{"formula": "Si-substituted perovskite SrZrO3 (1 Si on Zr sites per 8 formula units)", "case": "SG R-3, σij = 0", "xc": "HSE06 on r2SCAN+rVV10 geometries", "remark": "not checked against measurements", "calculated VBM–CBM gap [eV]": 5.13}